Simulation summary

DFT-HSE06 run on LaO3Sb (space group Pnma) finished: calculated band gap = 1.9 eV
DFT-r2SCAN run on Co3V5Y (space group Pmm2) (remark: the magnetic order is undecided) finished: largest atomic moment = 1.78 μB, magnetisation = 0.09 T, size of the spin polarisation at Fermi level = 2 %, lead of parallel spins over the best other order = -31 meV per magnetic atom